Simulation summary

crystal, space group, theory, result
LaCoAs2, P4/nmm, r2SCAN, mean atomic volume 20.3 Å3/atom
TiCuRbS3, No. 11, r2SCAN, ΔE(VB1–VB2) 0.26 eV